First-principles data

When orthorhombic Ta2FeCoNi4 [#65] is calculated with rMS-RPBEl, the density of states within about 0.2 eV of the Fermi energy is 0.516 states/eV per atom, the spin polarization ratio near the Fermi energy is -40.29 % and the highest spin moment of any atom is 1.829 μB.
When hexagonal HfAuAl [#194] is calculated with PET-OMat-S (machine-learned potential), the E_f is -0.55 eV atom⁻¹.
We ran r2SCAN on monoclinic K3In2I5 [#12] (lattice fixed to that of Tl3In2I5) and found that its calculated minimum direct band gap is 2.739 eV.
When Ti2Mo [Fmmm] is calculated with r²SCAN+SOC, the mean atomic volume is 16.4 Å³ per atom.
We ran PBEsol on triclinic Nb2VFe3Ir3Ni3 [#2] (remark: doubtful) and found that its magnetic moment is 0.39 μB per atom.
We ran rev-vdW-DF2 on cubic LiAg3 [#221] (remark: doubtful) and found that its density of states within about 0.2 eV of the Fermi energy is 0.337 states/eV per atom and its mean Fermi velocity ⟨v_F⟩ is 9.638 10⁵ m/s.
When BeZnS2 [Cm] is calculated with r2SCAN, the hole effective mass m_h* harmonically averaged over directions is 0.500 m_0.
We ran HSE06 on monoclinic In3Al2SbTe6 [#12] and found that its mean atomic volume is 30.1 Å³ per atom.